DFT results

crystal & space group & method & result \\
\hline
monoclinic CH3N4NaO2 & P21/c & r2SCAN+rVV10 & C46 7.7 GPa \\
Mn2Ni3Ir3 & Pmmm & r²SCAN & Fermi-level DOS projected onto Mn 3d orbitals (per eV per Mn atom) 0.46; Fermi-level DOS projected onto Ni 3d orbitals (per eV per Ni atom) 0.77; Fermi-level DOS projected onto Ir 5d orbitals (per eV per Ir atom) 1.04 \\
Ba2MgCu2 & R-3m & r2SCAN+rVV10 & d ln M/d ln V -0.74; bulk modulus 16.0 GPa \\
monoclinic Sc2YCs3Te6 & C2/m & r2SCAN shifted to the HSE06 gap + spin-orbit coupling & refractive index along c* at a wavelength of 589 nm 2.78; refractive index nb at 589 nm 3.28; na(589 nm) 3.29 \\
tetragonal Rh2EuAs2 & I4/mmm & r²SCAN & ⟨V_Bader⟩(Eu) 20.1 Å³; ⟨V_Bader⟩(Rh) 17.6 Å³; ⟨V_Bader⟩(As) 20.2 Å³ \\
SrIrSbO6 & P-31c & r²SCAN & largest magnetic moment from the spin density integrated over an atomic sphere 0.85 Bohr magnetons \\
tetragonal AuCu4Pd4 & I4/mmm & r²SCAN & mean imaginary dielectric constant ε₂ due to interband transitions at wavelengths of 800 to 2500 nm 27 \\
hexagonal InGd2 & P63/mmc & r²SCAN & magnetic moment 5.1 μB per atom \\
EuSbO2I & Cmcm & r²SCAN & energy separation to the next valence band of the same spin 0.00 eV; separation of the valence-band edges of the two spin channels 2.68 eV \\
tetragonal In7AgCa2 & P-4m2 & r²SCAN & ε1 at 633 nm -3.1; imaginary dielectric function ε2(633 nm) 32 \\
Sc3P & Cmcm & r²SCAN & Drude plasma frequency 1.72 eV; root mean square (RMS) electron velocity on the Fermi surface 1.79 ×10⁵ m/s; ρλ 32.7 ×10⁻¹⁶ Ω m²; minimum plasma frequency 0.90 eV; Drude plasma energy (maximum over directions) 2.52 eV; electrical resistivity times electron mean free path (ρ·λ) for transport along the best axis 16.6 ×10⁻¹⁶ Ω m² \\
SrReO4F & C2/m & r2SCAN shifted to the HSE06 gap & long-wavelength refractive index 1.69; optical permittivity ε_opt 2.84; index of refraction n for 589 nm light 1.71; long-wavelength Δn 0.036; 589 nm birefringence 0.038; V-number 35 \\
triclinic C12H12F4I2N2 & P-1 & r2SCAN+rVV10 & 2p orbital population per C atom (occupied states) 2.7; centroid of the occupied C 2p PDOS (E_VBM = 0) -5.82 eV; 1s orbital population per H atom (occupied states) 0.7; centroid of the occupied H 1s PDOS (E_VBM = 0) -5.89 eV; 2p orbital population per N atom (occupied states) 3.5; centroid of the occupied N 2p PDOS (E_VBM = 0) -4.90 eV \\
monoclinic IrRhSb6 & C2/m & r2SCAN+rVV10 & DOS(EF) (with SOC) 0.001 per eV per atom \\
CsPaF6 & R-3 & r²SCAN & atomic volume 19 Å^3/atom \\
monoclinic Y15LaO24 & C2 & r²SCAN & C11 234 GPa; C12 109 GPa; C13 91.2 GPa; C22 218 GPa; C23 112 GPa; C33 237 GPa \\
monoclinic Bi2La5O12 & C2/m & r²SCAN & shortest Bi–O distance 2.12 Å; shortest La–O distance 2.42 Å \\
orthorhombic Sn4Ag4Dy3 & Immm & r²SCAN & shortest Ag–Sn distance 2.72 Å; shortest Dy–Sn distance 3.19 Å; shortest Dy–Ag distance 3.24 Å \\
tetragonal (NH4)2CuBr4·2H2O & P42/mnm & r2SCAN+rVV10 & saturation magnetization 0.046 T \\
monoclinic Fe2Ho2Si2C & C2/m & r²SCAN & C46 5.5 GPa \\
tetragonal Mo3Ta2Hf & P4/mmm & r²SCAN & atomic volume 17 Å^3/atom \\
cubic K2SrNiN6O12 & Fm-3 & r2SCAN+U & electron effective mass for density of states calculations 7.8 m_0; electron effective density of states (Nc) at 300 K 5.4e+20 cm^-3; separation between the lowest conduction band and the next one of the same spin 0.00 eV; energy distance to the bottom of the conduction band of opposite spin 0.09 eV; hole effective mass 12 m_0; effective hole mass for density of states calculations 10 m_0 \\
monoclinic PdSO3 & P21/m & r2SCAN+rVV10 & shortest S–O distance 1.48 Å; shortest Pd–O distance 2.03 Å \\
orthorhombic SrCd2Br6·8H2O & P21212 & r2SCAN+rVV10 & 4d orbital population per Cd atom (occupied states) 10; centroid of the occupied Cd 4d PDOS (E_VBM = 0) -6.90 eV; 2p orbital population per O atom (occupied states) 5.0; centroid of the occupied O 2p PDOS (E_VBM = 0) -4.41 eV; 1s orbital population per H atom (occupied states) 0.4; centroid of the occupied H 1s PDOS (E_VBM = 0) -7.30 eV \\